First-principles data

In2GaAlO6 in P-6m2 was studied in r²SCAN, where its hole mass (harmonic mean over directions) equals 1.892 m_e.

Within GGA-PBEsol, orthorhombic Ag<sub>2</sub>W<sub>3</sub> in Fmmm ((100) plane strained biaxially by +2.4%, remaining dimensions unchanged) is found to have a density of states within about 0.2 eV of the Fermi level of 0.566 states/eV per atom, an energy relative to the unstrained cell of 22.74 meV/atom and a mean in-plane stress, positive in tension of 9.001 GPa.